(10-10) wurtzite BP surface, 11.0 Å slab | PBEsol | surface energy γ 1.67 J/m^2
(110) monoclinic Ta8Nb3 surface [C2/m, No. 12], 4.4 Å slab | PET-OMat-S (machine-learned potential) | surface energy γ 2.40 J/m^2
(110) tetragonal CoNiCuAl3 surface [P4mm, No. 99], 8.1 Å slab | SOGGA (remark: doubtful: it includes the strain energy of another functional's geometry) | surface energy γ 1.93 J/m^2
(010) orthorhombic ZrTa5C6 surface [Cmmm, No. 65], 20.1 Å slab | r²SCAN | surface energy γ 1.67 J/m^2
(010) orthorhombic Ga3NAsSb surface [Imm2, No. 44], 7.8 Å slab | PBEsol | surface energy γ 0.37 J/m^2
YGe3 [Cmcm], (100) surface, 4.0 Å film | HSE06 (remark: doubtful: it includes the strain energy of another functional's geometry) | surface energy γ 0.94 J/m^2
(100) monoclinic Zr6MoAg surface [C2/m, No. 12], 11.6 Å slab | r²SCAN | surface energy γ 1.62 J/m^2
Ru3RhPt2 [P3m1], (11-20) surface, 5.4 Å film | HSE06 (remark: doubtful: it includes the strain energy of another functional's geometry) | surface energy γ 2.92 J/m^2
(010) triclinic Ag5In2Sn2 surface [P-1, No. 2], 20.3 Å slab | PET-OMAD-S (machine-learned potential) | surface energy γ 0.64 J/m^2
(100) tetragonal Ta8Pt surface [I4/mmm, No. 139], 4.8 Å slab | optB88-vdW (remark: doubtful: it includes the strain energy of another functional's geometry) | surface energy γ 3.20 J/m^2
(010) orthorhombic Cs2PdS2 surface [Immm, No. 71], 11.0 Å slab | r²SCAN | surface energy γ 0.51 J/m^2
(100) tetragonal SrGaN surface [P4/nmm, No. 129], 9.4 Å slab | WC (remark: doubtful: it includes the strain energy of another functional's geometry) | surface energy γ 1.02 J/m^2